Relaxed structures from a DFT study of these cases:
- C on O's site with added H near the interface of amorphous SiO2 on amorphous InGaZnO4
- C on O's site near the interface of amorphous SiO2 on amorphous InGaZnO4

They can include metastable forms and reference structures, such as a clean host or a free molecule. Learned potentials proposed many of the starting structures, and made any amorphous part.

A periodic cell (CGa20HIn20O149Si35Zn20, charge +7), relaxed in r2SCAN:
246
Lattice="11 0 0 0 11 0 0 0 26.3236" pbc="T T T"
Si 9.388 10.064 0.087
Zn 8.769 2.075 0.305
Zn 0.69 5.754 0.29
O 7.732 10.063 0.284
O 9.955 0.557 0.436
O 6.75 1.878 0.456
O 1.835 7.388 0.539
O 4.64 10.328 0.468
O 2.048 2.393 0.656
O 4.68 3.732 0.656
O 1.907 10.313 0.745
Ga 6.303 0.142 0.824
O 9.805 5.953 0.94
In 5.633 5.788 1.053
O 10.188 9.083 1.119
O 6.941 7.445 1.17
In 0.776 0.923 1.491
Ga 1.126 8.71 1.705
O 9.139 3.287 1.789
Zn 2.982 3.713 1.841
In 8.946 7.531 1.844
O 1.181 4.789 2.021
Ga 10.673 3.826 2.586
Zn 4.557 9.695 2.58
O 6.224 10.86 2.634
O 4.333 5.704 2.658
O 2.738 8.78 2.849
Zn 7.812 2.731 2.962
O 0.145 7.605 2.99
O 0.481 2.228 3.099
O 0.514 10.442 3.191
O 5.998 2.951 3.262
O 3.642 0.234 3.518
O 6.921 5.531 3.624
Zn 0.941 5.954 3.6
Zn 3.67 7.231 3.608
O 8.411 8.601 3.613
O 3.425 3.451 3.742
Ga 5.206 4.534 3.831
Zn 7.735 10.434 3.856
O 8.523 1.251 4.049
Ga 2.2 10.272 4.006
In 5.301 1.253 4.124
Zn 6.852 7.434 4.168
O 5.174 8.418 4.226
O 10.311 4.701 4.262
In 10.362 8.765 4.527
In 10.588 1.022 4.566
O 2.402 6.321 4.889
Ga 2.657 2.497 5.062
In 8.323 5.05 5.162
O 1.683 0.95 5.306
O 6.525 0.04 5.441
O 1.704 9.274 5.508
O 4.903 5.093 5.722
O 9.754 10.357 5.668
O 7.167 3.4 5.779
Zn 5.362 9.467 5.833
O 4.35 2.161 5.942
O 7.664 6.91 5.984
O 10.908 7.316 6.012
Zn 10.877 3.938 6.093
In 7.959 1.516 6.244
Ga 1.732 7.568 6.156
O 10.062 2.155 6.288
O 1.851 3.729 6.322
Ga 3.115 5.167 6.369
Ga 5.593 3.577 6.813
Zn 6.069 6.394 6.895
O 3.996 10.383 6.935
O 9.453 4.939 7.046
In 1.815 10.773 7.053
O 2.657 6.619 7.443
Ga 9.867 6.691 7.404
Ga 4.558 1.043 7.532
O 5.692 8.317 7.557
Zn 9.676 10.063 7.583
O 6.147 1.936 7.748
O 3.889 4.123 7.944
O 9.155 8.229 8.095
O 6.412 4.827 8.159
Ga 7.391 8.673 8.204
O 0.163 0.071 8.264
O 2.825 1.361 8.326
Zn 10.418 1.852 8.26
O 7.776 10.482 8.29
O 2.004 9.039 8.362
Ga 2.39 3.158 8.461
O 8.518 2.163 8.553
O 0.109 6.281 8.818
O 0.598 3.306 8.939
Ga 7.806 3.837 8.939
In 4.134 9.402 8.87
Ga 7.032 0.945 9.292
In 1.845 7.206 9.334
O 5.14 0.256 9.373
H 6.38 6.852 9.43
Zn 5.015 4.129 9.718
Ga 10.753 4.736 9.739
O 7.058 7.472 9.737
O 4.023 7.429 9.84
Zn 0.996 10.014 9.909
O 8.903 4.997 9.962
O 6.649 3.079 10.262
O 3.298 3.198 10.328
In 3.506 1.123 10.626
O 2.869 10.17 10.56
Ga 8.274 6.527 10.831
O 5.064 5.799 10.926
C 4.597 6.981 10.898
O 10.576 10.782 10.882
O 7.589 0.457 11.054
O 1.51 8.126 11.195
O 0.627 5.019 11.367
O 9.424 7.799 11.456
O 9.701 2.647 11.593
In 8.85 9.86 11.59
Zn 2.099 3.701 11.755
In 7.646 2.368 12.011
O 4.755 7.711 11.957
Ga 10.79 1.19 12.054
O 1.573 1.768 12.131
O 4.106 0.319 12.468
O 7.492 6.147 12.45
In 0.456 6.961 12.526
In 2.865 9.363 12.59
Zn 10.509 3.983 12.745
O 5.766 2.5 12.963
Ga 5.783 6.304 13
O 7.698 9.25 13.416
O 9.902 10.94 13.36
Si 5.021 1.142 13.495
O 4.464 5.14 13.46
O 2.304 6.798 13.526
Zn 8.695 7.551 13.544
O 2.175 4.079 13.687
O 10.156 5.644 13.665
O 10.568 8.385 13.814
O 1.426 10.365 13.796
O 6.137 0.134 14.059
O 8.243 2.084 14.134
O 10.834 2.541 14.092
Si 2.951 5.461 14.101
Si 10.926 9.902 14.221
Zn 8.081 0.142 14.305
In 1.896 1.898 14.302
Ga 6.02 9.269 14.282
O 4.11 9.174 14.46
O 4.059 1.83 14.635
O 6.183 7.364 14.563
In 5.176 3.593 14.854
Si 9.511 2.538 15.064
O 6.629 4.894 15.201
Si 9.798 5.503 15.267
O 8.569 6.614 15.441
O 9.234 4.038 15.573
O 3.364 5.463 15.676
Si 6.941 6.371 15.687
O 10.478 10.119 15.764
Si 4.025 9.405 16.122
O 0.09 5.768 16.154
O 9.71 1.555 16.315
O 1.742 1.767 16.278
O 5.592 9.994 16.282
O 7.964 10.721 16.413
O 2.885 10.399 16.572
Si 9.578 0.009 16.772
O 4.404 3.568 16.966
O 4.129 8.071 16.991
O 6.504 6.86 17.127
O 6.091 1.535 17.178
Si 3.451 4.935 17.213
Si 6.539 10.963 17.236
Si 2.375 0.765 17.346
O 1.961 4.676 17.721
Si 0.524 5.46 17.7
Si 4.904 2.34 18.005
Si 5.152 7.242 17.968
O 3.675 1.339 18.143
O 4.313 5.871 18.193
O 0.661 6.931 18.327
O 9.835 10.68 18.298
O 10.439 4.532 18.434
O 1.302 0.406 18.469
O 6.544 10.46 18.744
Si 10.886 0.55 19.223
O 10.205 2.005 19.201
O 5.733 8.018 19.251
O 5.394 3.031 19.358
O 2.677 8.091 19.592
Si 10.341 3.523 19.711
Si 1.241 7.355 19.769
Si 5.909 9.513 19.924
O 4.395 9.936 20.286
O 3.191 3.951 20.41
O 0.244 8.371 20.524
O 0.693 3.549 20.574
O 9.07 3.962 20.617
O 1.48 6.021 20.628
Si 4.77 3.797 20.669
O 0.089 10.981 20.698
O 5.359 5.302 20.842
Si 3.391 8.808 20.871
Si 1.841 4.527 21.085
O 6.743 9.636 21.284
Si 0.658 9.658 21.433
O 4.145 7.631 21.721
O 2.254 9.59 21.705
O 5.024 2.928 21.998
Si 5.087 6.352 22.055
Si 8.854 3.859 22.213
O 6.532 6.905 22.481
O 7.58 2.953 22.571
O 1.979 4.587 22.695
O 10.244 3.317 22.848
O 8.956 7.967 22.814
Si 6.838 10.306 22.787
O 6.128 0.753 22.864
O 8.633 5.318 22.93
O 10.974 9.635 22.877
Si 6.148 2.351 23.004
O 8.438 10.549 22.998
Si 7.958 6.768 23.181
O 4.433 5.474 23.279
Si 9.487 9.391 23.382
Si 3.01 4.956 23.869
O 6.223 9.386 23.961
Si 10.655 3.346 24.404
O 5.782 2.796 24.542
O 0.795 2.227 24.703
O 3.055 3.598 24.788
O 2.513 6.236 24.772
O 7.758 6.791 24.816
O 10.992 4.816 25.047
O 9.624 9.377 24.996
O 9.194 3.091 25.131
O 3.041 9.016 25.136
O 3.039 0.819 25.172
Si 2.287 2.281 25.351
In 8.821 5.144 25.643
In 6.461 8.302 25.618
Si 3.019 7.476 25.695
Si 3.166 10.408 25.976
Si 5.938 3.191 26.096
O 4.578 7.204 26.15
O 6.938 4.482 26.319

A periodic cell (CGa20HIn20O149Si35Zn20, charge +5), relaxed in r2SCAN:
246
Lattice="11 0 0 0 11 0 0 0 26.3236" pbc="T T T"
Si 9.313 10.098 0.124
O 4.734 10.238 0.076
O 7.659 10.052 0.225
O 6.698 1.851 0.411
Zn 0.475 5.667 0.455
O 9.914 0.538 0.603
Zn 8.762 2.132 0.58
O 4.571 3.655 0.603
O 1.584 7.41 0.555
O 2.006 2.337 0.671
O 1.973 10.26 0.676
Ga 6.225 0.137 0.769
O 9.549 6.008 0.827
In 5.376 5.745 0.869
O 9.982 9.019 1.16
O 6.476 7.629 1.278
In 0.866 0.761 1.547
In 8.602 7.49 1.732
Ga 0.803 8.642 1.764
Zn 2.943 3.632 1.891
O 9.189 3.185 2.114
O 1.115 4.682 2.078
Zn 5.303 8.849 2.464
O 6.174 10.633 2.544
O 3.365 8.569 2.623
O 4.565 5.461 2.736
Ga 10.819 3.536 2.837
O 0.871 10.096 3.04
O 6.049 2.714 3.085
O 0.039 7.447 3.05
O 0.591 1.899 3.251
Zn 7.973 2.561 3.44
O 8.274 8.453 3.532
O 3.448 0.476 3.554
Ga 5.772 4.409 3.725
O 7.366 5.362 3.704
Zn 0.873 5.867 3.748
Zn 3.856 7.03 3.708
Ga 2.608 9.834 3.748
Zn 7.777 10.279 3.795
O 2.985 3.357 3.866
O 8.75 0.886 4.1
In 5.416 1.015 4.062
Zn 7.028 7.126 4.413
O 5.418 8.089 4.404
O 10.58 4.434 4.474
In 10.761 0.625 4.757
Ga 2.771 1.775 4.769
O 2.52 6.185 4.832
In 9.983 8.128 4.757
Ga 3.168 4.514 5.316
O 7.428 3.077 5.43
O 5.022 4.688 5.431
In 8.653 4.766 5.425
O 2.603 9.089 5.414
O 6.597 10.831 5.359
O 1.632 0.738 5.683
O 10.024 9.917 5.729
O 4.43 1.855 5.803
O 8.389 6.838 5.844
Zn 5.466 9.261 5.928
O 0.259 6.975 5.952
Ga 2.033 7.546 6.236
In 8.086 1.214 6.329
Zn 0.14 3.616 6.349
O 10.121 1.911 6.385
O 2.058 3.7 6.532
Ga 5.754 3.591 6.789
O 9.817 4.801 7.251
Zn 6.924 6.588 7.283
O 4.393 10.159 7.264
In 2.282 10.559 7.296
Ga 4.83 0.956 7.491
Ga 10.313 6.571 7.509
O 6.415 8.363 7.489
O 6.367 1.968 7.622
O 7.035 4.767 7.583
H 3.596 6.001 7.591
O 3.236 6.906 7.55
Zn 10.584 9.653 7.565
O 1.391 8.675 7.737
O 4.316 4.1 8.016
O 9.484 8.127 8.109
O 8.104 10.854 8.085
O 3.147 1.434 8.253
Ga 2.624 3.253 8.331
Ga 7.928 9.059 8.313
O 0.525 0.088 8.425
Zn 10.551 1.741 8.417
O 8.733 2.338 8.79
O 0.561 6.268 8.869
O 0.77 3.304 8.98
Ga 8.03 4.017 8.992
Ga 7.299 1.128 9.316
In 5.011 9.226 9.251
O 5.48 0.319 9.411
In 2.073 7.596 9.395
Ga 10.904 4.79 9.731
O 2.954 10.034 9.738
O 8.998 5.381 9.836
O 5.829 6.266 9.751
C 4.831 7.04 9.828
Zn 5.032 4.186 9.857
O 7.473 8.616 10.075
O 6.75 3.386 10.242
O 3.726 6.542 10.245
Zn 1.012 10.213 10.204
In 3.616 1.004 10.35
O 3.366 3.151 10.33
Ga 8.123 6.867 10.699
O 10.379 10.887 10.837
O 7.629 0.657 11.099
O 1.472 8.46 11.277
O 0.632 5.066 11.416
In 8.665 9.847 11.486
O 9.49 7.779 11.561
O 9.616 2.819 11.652
Zn 2.083 3.633 11.666
In 7.585 2.541 12.043
Ga 10.572 1.266 12.051
O 1.364 1.794 12.125
O 7.238 6.383 12.236
O 3.914 0.329 12.287
O 4.818 8.405 12.349
In 0.308 7.054 12.417
O 5.626 2.534 12.812
Zn 10.599 4.05 12.803
Ga 5.556 6.732 12.798
In 2.798 9.079 12.916
O 4.366 5.371 13.155
Si 4.851 1.163 13.318
O 7.623 9.328 13.341
O 9.823 0.011 13.377
O 2.184 6.955 13.487
Zn 8.617 7.637 13.513
O 2.15 4.176 13.584
O 10.075 5.707 13.654
Ga 5.739 9.264 13.784
O 5.944 0.132 13.898
Si 2.893 5.577 13.925
O 10.537 8.44 13.874
O 1.354 10.431 13.861
In 1.753 1.764 14.239
O 8.119 2.094 14.159
O 10.741 2.619 14.159
Si 10.825 9.976 14.235
Zn 7.898 0.135 14.264
O 3.919 1.895 14.458
O 6.043 7.456 14.521
In 4.995 3.713 14.603
O 3.969 9.373 14.659
Si 9.385 2.603 15.071
O 6.455 4.93 15.157
Si 9.652 5.566 15.223
O 8.412 6.665 15.344
O 9.075 4.11 15.549
O 3.385 5.541 15.499
Si 6.775 6.428 15.58
O 10.367 10.214 15.78
O 1.723 1.881 16.23
O 10.905 5.852 16.164
Si 3.949 9.641 16.275
O 9.614 1.671 16.362
O 7.858 10.832 16.442
O 5.35 10.427 16.461
Si 9.47 0.115 16.768
O 2.677 10.465 16.784
O 4.344 3.67 16.864
Si 3.401 5.034 17.061
O 6.423 6.894 17.065
O 4.118 8.262 17.073
Si 6.476 0.159 17.316
O 6.159 1.759 17.32
Si 2.288 0.943 17.386
O 1.898 4.769 17.55
Si 0.45 5.523 17.653
Si 5.112 7.321 17.93
Si 4.861 2.517 17.962
O 3.648 1.492 18.113
O 4.208 5.971 18.093
O 0.648 6.982 18.299
O 9.793 10.815 18.295
O 10.406 4.611 18.48
O 1.194 0.829 18.556
O 6.554 10.56 18.802
O 5.726 8.049 19.242
Si 10.75 0.738 19.251
O 5.286 3.239 19.33
O 9.927 2.128 19.353
O 2.651 8.103 19.63
Si 1.194 7.403 19.747
Si 10.207 3.654 19.778
Si 5.896 9.551 19.895
O 4.383 9.967 20.299
O 3.048 3.997 20.417
O 0.191 8.454 20.447
O 0.562 3.583 20.634
O 1.349 6.075 20.643
O 10.976 0.071 20.69
Si 4.632 3.897 20.658
O 9.016 4.235 20.74
O 5.161 5.415 20.879
Si 3.335 8.884 20.882
Si 1.713 4.579 21.096
O 6.75 9.645 21.252
Si 0.573 9.738 21.369
O 2.174 9.712 21.641
O 4.038 7.739 21.82
O 4.922 3.002 21.971
Si 4.936 6.426 22.121
Si 8.754 3.981 22.311
O 6.419 6.902 22.528
O 7.464 3.072 22.564
O 1.846 4.623 22.703
Si 6.79 10.352 22.727
O 6.089 0.811 22.754
O 10.892 9.626 22.811
Si 6.048 2.399 22.957
O 10.098 3.363 22.959
O 8.846 7.999 22.982
O 8.377 10.592 23.03
O 8.492 5.378 23.208
O 4.275 5.546 23.346
Si 7.776 6.871 23.348
Si 9.439 9.451 23.424
O 6.119 9.413 23.842
Si 2.847 4.979 23.897
O 5.68 2.78 24.511
Si 10.536 3.281 24.513
O 0.699 2.175 24.735
O 2.92 3.605 24.789
O 2.272 6.223 24.793
O 7.479 6.917 24.967
O 2.889 8.973 25.03
O 9.708 9.537 25.015
O 2.984 0.823 25.104
O 10.881 4.747 25.149
O 9.093 2.996 25.263
Si 2.204 2.256 25.359
In 8.675 5.119 25.532
In 6.074 8.464 25.587
Si 2.748 7.484 25.692
Si 3.136 10.373 25.855
Si 5.865 3.134 26.073
O 4.32 7.177 26.108
O 6.811 4.48 26.286

A periodic cell (CGa20HIn20O149Si35Zn20, charge +6, net moment 1 μB), relaxed in r2SCAN:
246
Lattice="11 0 0 0 11 0 0 0 26.3236" pbc="T T T"
O 6.94 4.493 -0.002
Si 9.389 10.073 0.086
Zn 8.772 2.086 0.323
Zn 0.695 5.765 0.301
O 7.735 10.078 0.276
O 9.961 0.567 0.425
O 6.752 1.885 0.448
O 1.839 7.401 0.543
O 4.654 10.333 0.454
O 2.056 2.398 0.652
O 4.68 3.74 0.652
O 1.916 10.318 0.733
Ga 6.308 0.152 0.833
O 9.811 5.969 0.932
In 5.665 5.795 1.1
O 10.194 9.094 1.111
O 6.963 7.457 1.174
In 0.786 0.923 1.491
Ga 1.13 8.726 1.721
O 9.125 3.31 1.794
Zn 2.98 3.734 1.84
In 8.97 7.54 1.86
O 1.177 4.796 2.022
Ga 10.67 3.83 2.588
Zn 4.568 9.687 2.593
O 6.235 10.851 2.635
O 4.306 5.699 2.65
O 2.742 8.783 2.848
Zn 7.803 2.739 2.976
O 0.139 7.605 2.986
O 0.47 2.228 3.088
O 5.978 2.939 3.239
O 0.528 10.439 3.165
O 3.646 0.238 3.495
O 6.901 5.519 3.567
Zn 0.939 5.957 3.62
Zn 3.661 7.229 3.619
O 8.42 8.599 3.618
O 3.408 3.458 3.737
Ga 5.184 4.519 3.823
Zn 7.75 10.431 3.87
O 8.525 1.256 4.039
Ga 2.206 10.281 4.007
In 5.308 1.241 4.13
Zn 6.847 7.426 4.144
O 5.173 8.418 4.211
O 10.31 4.707 4.256
In 10.586 1.019 4.561
In 10.371 8.749 4.55
O 2.397 6.337 4.898
Ga 2.654 2.495 5.06
In 8.313 5.046 5.136
O 1.684 0.941 5.287
O 6.534 0.029 5.439
O 1.681 9.273 5.495
O 7.16 3.394 5.747
O 4.903 5.087 5.702
O 9.744 10.357 5.654
Zn 5.379 9.453 5.837
O 4.348 2.152 5.924
O 7.649 6.891 5.933
O 10.92 7.299 6.023
Zn 10.871 3.943 6.102
Ga 1.742 7.583 6.197
In 7.962 1.519 6.251
O 10.068 2.155 6.279
O 1.847 3.731 6.309
Ga 3.118 5.163 6.358
Ga 5.594 3.577 6.802
Zn 6.074 6.396 6.889
O 3.995 10.379 6.919
O 9.433 4.935 7.038
In 1.817 10.77 7.05
Ga 9.869 6.679 7.412
Ga 4.557 1.04 7.523
O 2.679 6.601 7.45
O 5.702 8.31 7.55
Zn 9.662 10.061 7.577
O 6.152 1.934 7.723
O 3.903 4.106 7.925
O 6.419 4.828 8.144
O 9.137 8.223 8.069
Ga 7.381 8.681 8.24
O 0.159 0.059 8.251
O 2.821 1.365 8.303
Zn 10.423 1.845 8.256
O 1.996 8.999 8.332
O 7.778 10.485 8.313
O 8.52 2.16 8.541
Ga 2.391 3.164 8.461
O 0.098 6.278 8.825
O 0.595 3.301 8.932
Ga 7.814 3.839 8.924
In 4.132 9.394 8.86
Ga 7.024 0.96 9.296
O 5.14 0.266 9.358
H 6.401 6.822 9.421
In 1.863 7.169 9.35
Zn 5.016 4.129 9.707
Ga 10.755 4.728 9.745
O 4.05 7.421 9.841
O 7.061 7.451 9.75
Zn 0.988 9.984 9.887
O 8.903 4.98 9.971
O 6.648 3.069 10.244
O 3.293 3.207 10.319
O 2.86 10.181 10.527
In 3.512 1.127 10.604
Ga 8.278 6.505 10.847
O 5.073 5.787 10.939
C 4.617 6.976 10.9
O 10.57 10.763 10.864
O 7.575 0.464 11.062
O 1.515 8.14 11.199
O 0.62 5.011 11.38
O 9.43 7.779 11.473
O 9.7 2.64 11.601
In 8.832 9.848 11.558
Zn 2.098 3.699 11.751
Ga 10.787 1.176 12.022
In 7.646 2.375 12.005
O 4.775 7.705 11.96
O 1.56 1.767 12.13
O 4.098 0.316 12.457
O 7.497 6.124 12.471
In 0.457 6.959 12.519
In 2.846 9.385 12.571
Zn 10.516 3.974 12.754
O 5.764 2.492 12.966
Ga 5.781 6.3 12.991
O 9.899 10.94 13.348
O 7.696 9.24 13.425
Si 5.015 1.131 13.49
O 4.476 5.131 13.483
O 2.3 6.771 13.518
Zn 8.709 7.55 13.545
O 2.192 4.054 13.693
O 10.156 5.641 13.677
O 10.585 8.389 13.825
O 1.423 10.396 13.814
O 6.13 0.121 14.055
O 8.235 2.084 14.15
O 10.831 2.557 14.123
Si 2.952 5.444 14.102
Si 10.922 9.913 14.218
Zn 8.077 0.138 14.278
In 1.885 1.873 14.296
Ga 6.011 9.254 14.267
O 4.106 9.174 14.466
O 4.058 1.812 14.639
O 6.171 7.348 14.569
In 5.188 3.575 14.846
Si 9.503 2.544 15.077
O 6.617 4.879 15.277
Si 9.791 5.5 15.272
O 8.564 6.613 15.448
O 9.219 4.042 15.593
O 3.341 5.476 15.684
Si 6.936 6.37 15.698
O 10.465 10.132 15.761
Si 4.021 9.411 16.122
O 0.084 5.765 16.163
O 9.701 1.566 16.337
O 1.747 1.773 16.282
O 5.578 10.008 16.295
O 7.956 10.725 16.42
O 2.874 10.395 16.578
Si 9.566 0.016 16.771
O 4.39 3.568 16.966
O 4.122 8.079 17
O 6.513 6.896 17.133
O 6.091 1.546 17.182
Si 3.45 4.941 17.21
Si 6.532 10.972 17.237
Si 2.373 0.767 17.345
O 1.965 4.686 17.741
Si 0.523 5.461 17.703
Si 4.898 2.345 18.001
Si 5.153 7.252 17.965
O 3.677 1.334 18.145
O 4.324 5.873 18.186
O 0.652 6.934 18.332
O 9.836 10.682 18.297
O 10.443 4.533 18.445
O 1.305 0.413 18.477
O 6.538 10.472 18.75
Si 10.885 0.55 19.221
O 10.205 2.006 19.213
O 5.723 8.026 19.258
O 5.387 3.035 19.357
O 2.671 8.094 19.594
Si 10.344 3.523 19.72
Si 1.237 7.356 19.771
Si 5.902 9.523 19.924
O 4.388 9.943 20.291
O 3.19 3.953 20.424
O 0.239 8.369 20.529
O 0.694 3.551 20.586
O 9.072 3.963 20.623
O 1.479 6.024 20.631
Si 4.771 3.8 20.67
O 0.085 10.979 20.697
O 5.359 5.305 20.839
Si 3.388 8.81 20.872
Si 1.841 4.533 21.094
O 6.736 9.646 21.284
Si 0.654 9.658 21.435
O 4.142 7.633 21.721
O 2.25 9.589 21.707
O 5.034 2.928 21.996
Si 5.088 6.356 22.053
Si 8.857 3.862 22.22
O 6.534 6.909 22.473
O 7.587 2.949 22.575
O 1.978 4.602 22.703
O 8.954 7.97 22.812
Si 6.838 10.307 22.791
O 6.128 0.756 22.879
O 10.246 3.326 22.856
O 8.63 5.323 22.927
O 10.973 9.637 22.878
Si 6.152 2.355 23.011
O 8.44 10.553 22.989
Si 7.955 6.773 23.184
O 4.436 5.475 23.274
Si 9.484 9.394 23.383
Si 3.016 4.962 23.876
O 6.234 9.377 23.959
Si 10.661 3.354 24.413
O 5.786 2.812 24.541
O 0.801 2.234 24.699
O 3.063 3.596 24.781
O 2.53 6.239 24.784
O 7.754 6.795 24.815
O 9.619 9.383 24.994
O 9.201 3.099 25.14
O 0 4.825 25.05
O 3.058 9.015 25.135
O 3.045 0.822 25.163
Si 2.293 2.283 25.351
In 6.461 8.311 25.633
In 8.822 5.152 25.654
Si 3.034 7.479 25.713
Si 3.177 10.411 25.973
Si 5.939 3.203 26.1
O 4.59 7.205 26.171

A periodic cell (CGa20HIn20O149Si35Zn20, charge +7), relaxed in r2SCAN:
246
Lattice="11 0 0 0 11 0 0 0 26.3236" pbc="T T T"
O 6.869 4.502 0.001
Si 9.309 10.075 0.075
O 4.773 10.258 0.084
O 7.661 10.083 0.202
Zn 8.802 2.098 0.411
Zn 0.541 5.714 0.354
O 1.715 7.384 0.428
O 9.93 0.522 0.525
O 6.723 1.896 0.491
O 2.069 2.301 0.646
O 4.615 3.72 0.638
O 1.982 10.218 0.607
Ga 6.243 0.159 0.784
O 9.622 6.038 0.81
In 5.476 5.786 0.954
O 10.022 9.027 1.107
O 6.611 7.665 1.324
In 0.858 0.772 1.464
Ga 0.906 8.682 1.494
Zn 2.967 3.67 1.813
O 9.267 3.256 1.896
In 8.734 7.47 1.86
O 1.177 4.733 1.984
Zn 5.492 8.877 2.517
O 3.552 8.638 2.65
O 6.259 10.722 2.592
Ga 10.848 3.634 2.705
O 4.716 5.593 2.849
O 0.207 7.478 2.83
O 0.879 10.069 2.922
O 0.574 1.968 3.138
Zn 7.937 2.665 3.051
O 6.077 2.903 3.207
O 3.435 0.569 3.471
O 8.544 8.598 3.628
Ga 2.652 9.899 3.614
Zn 0.934 5.918 3.651
O 2.945 3.521 3.812
O 7.496 5.556 3.751
Zn 3.976 7.129 3.8
Ga 5.892 4.595 3.92
Zn 7.885 10.402 3.937
In 5.425 1.12 4.034
O 8.6 1.199 4.116
O 10.6 4.501 4.381
In 10.626 8.74 4.357
O 5.568 8.198 4.5
Ga 2.715 1.894 4.604
Zn 7.289 7.364 4.573
In 10.604 1.068 4.783
O 2.502 6.338 4.834
Ga 3.162 4.642 5.285
O 2.2 9.246 5.272
O 6.608 0.003 5.413
In 8.709 4.863 5.401
O 1.505 1.06 5.623
O 4.983 4.904 5.556
O 9.986 10.232 5.586
O 4.32 1.968 5.683
O 7.228 3.439 5.735
O 0.095 7.23 5.806
Zn 5.546 9.432 5.96
O 8.206 6.808 6.198
Ga 1.888 7.664 6.206
Zn 0.162 3.853 6.346
In 7.912 1.504 6.423
O 9.946 2.239 6.397
O 2.04 3.921 6.536
Ga 5.739 3.854 6.966
O 4.217 10.361 7.088
In 2.067 10.763 7.13
O 9.822 4.967 7.241
Ga 10.053 6.82 7.314
Ga 4.619 1.186 7.374
Zn 6.743 6.691 7.438
Zn 10.366 9.86 7.449
H 3.488 6.229 7.626
O 3.088 7.117 7.571
O 6.165 2.099 7.709
O 6.17 8.498 7.71
O 1.246 8.891 7.661
O 4.2 4.231 8.131
O 6.733 4.978 8.143
O 9.381 8.358 8.128
O 7.876 10.908 8.144
O 2.986 1.549 8.226
O 0.328 0.296 8.308
Ga 2.532 3.375 8.308
Zn 10.424 1.973 8.389
Ga 7.781 9.125 8.494
O 8.559 2.383 8.757
O 0.404 6.51 8.766
O 0.707 3.449 8.937
In 4.725 9.515 8.994
Ga 7.927 4.038 9.202
In 1.91 7.814 9.325
Ga 7.116 1.164 9.377
O 5.285 0.445 9.492
Ga 10.891 4.983 9.606
O 2.752 10.184 9.669
Zn 4.96 4.126 9.939
O 9.01 5.347 9.949
O 4.139 7.675 9.914
Zn 0.871 10.44 10.019
O 7.445 8.451 10.215
In 3.421 1.096 10.419
O 3.264 3.187 10.398
O 6.665 3.295 10.39
Ga 8.28 6.835 10.84
O 5.129 5.961 10.928
O 10.327 10.878 10.898
C 4.672 7.145 10.957
O 7.543 0.543 11.12
O 1.569 8.404 11.325
O 0.581 5.087 11.363
O 9.529 2.719 11.64
O 9.608 7.81 11.638
In 8.648 9.793 11.561
Zn 1.956 3.657 11.705
Ga 10.568 1.238 12.142
O 1.389 1.73 12.076
In 7.521 2.392 12.118
O 4.762 7.791 12.076
O 3.867 0.123 12.29
O 7.483 6.257 12.406
In 0.424 7.001 12.476
Zn 10.39 4.067 12.672
O 5.549 2.36 12.838
In 2.757 9.181 12.892
Ga 5.776 6.242 12.983
Si 4.812 0.971 13.327
O 4.397 5.093 13.387
O 9.816 10.899 13.427
O 2.293 6.821 13.475
O 7.666 9.192 13.515
Zn 8.759 7.557 13.621
O 2.089 4.072 13.661
O 10.121 5.661 13.692
O 1.361 10.435 13.911
O 5.967 10.994 13.869
O 10.685 2.502 14.038
Si 2.895 5.44 14.043
O 10.651 8.356 13.965
In 1.75 1.817 14.243
O 8.073 2.028 14.207
Zn 7.945 0.076 14.284
Ga 5.943 9.167 14.294
Si 10.863 9.91 14.301
O 3.902 1.67 14.508
O 6.07 7.289 14.587
O 4.017 9.115 14.576
In 5.045 3.462 14.729
Si 9.397 2.508 15.059
O 6.514 4.808 15.052
Si 9.726 5.468 15.267
O 8.466 6.543 15.45
O 9.134 4.011 15.551
O 3.284 5.487 15.628
Si 6.84 6.253 15.653
O 10.422 10.125 15.847
O 1.689 1.774 16.233
O 0.001 5.725 16.173
Si 3.962 9.411 16.219
O 9.645 1.573 16.338
O 5.525 10.018 16.259
O 7.892 10.738 16.396
O 2.809 10.385 16.683
Si 9.495 0.03 16.797
O 4.337 3.549 16.875
Si 3.369 4.909 17.145
O 6.407 6.673 17.119
O 4.115 8.076 17.068
O 6.004 1.529 17.157
Si 6.473 10.968 17.217
Si 2.27 0.805 17.352
O 1.891 4.603 17.668
Si 0.464 5.406 17.697
Si 4.821 2.35 17.962
Si 5.105 7.157 17.983
O 3.573 1.383 18.148
O 4.196 5.823 18.179
O 0.651 6.876 18.316
O 9.706 10.724 18.337
O 1.154 0.541 18.464
O 10.37 4.512 18.463
O 6.484 10.426 18.707
O 5.738 7.943 19.243
Si 10.753 0.598 19.258
O 9.998 2.022 19.334
O 5.333 3.046 19.307
O 2.657 8.036 19.591
Si 10.236 3.552 19.771
Si 1.217 7.308 19.756
Si 5.892 9.457 19.883
O 4.384 9.875 20.271
O 3.118 3.881 20.386
O 0.217 8.344 20.48
O 0.616 3.51 20.585
Si 4.701 3.77 20.635
O 1.437 5.981 20.634
O 9.031 4.123 20.711
O 0.021 10.963 20.697
O 5.255 5.287 20.807
Si 3.356 8.777 20.861
Si 1.784 4.476 21.068
O 6.769 9.639 21.205
Si 0.618 9.633 21.391
O 4.084 7.609 21.745
O 2.217 9.593 21.657
O 4.986 2.913 21.971
Si 5.019 6.318 22.04
Si 8.795 3.927 22.295
O 6.485 6.844 22.426
O 7.523 3.003 22.588
O 1.933 4.507 22.674
Si 6.836 10.308 22.704
O 6.128 0.757 22.825
O 10.95 9.561 22.839
O 10.179 3.35 22.899
O 8.888 7.951 22.907
Si 6.104 2.35 22.992
O 8.431 10.55 22.953
O 8.535 5.333 23.164
O 4.387 5.428 23.269
Si 7.82 6.824 23.281
Si 9.466 9.395 23.377
Si 2.955 4.907 23.838
O 6.202 9.325 23.801
O 5.741 2.769 24.547
Si 10.598 3.314 24.455
O 0.737 2.192 24.731
O 2.419 6.197 24.689
O 3.005 3.568 24.784
O 7.525 6.883 24.904
O 3.012 8.957 24.971
O 9.663 9.471 24.98
O 3.01 0.792 25.067
O 10.933 4.782 25.088
O 9.132 3.047 25.172
Si 2.253 2.234 25.327
In 8.722 5.149 25.523
Si 2.901 7.447 25.589
In 6.198 8.454 25.589
Si 3.201 10.35 25.808
Si 5.902 3.178 26.099
O 4.452 7.161 26.078
